DFT results

HSE06-D3//r²SCAN+rVV10 run on Si(OEt)4 adsorbed on α-quartz SiO2(0001) with 9.7 geminal silanols per nm², molecular adsorbate, areal density 0.70 nm⁻² (remark: the same calculation in r2SCAN+rVV10 missed its lab check) finished: adsorption energy (negative if bound) = -0.85 eV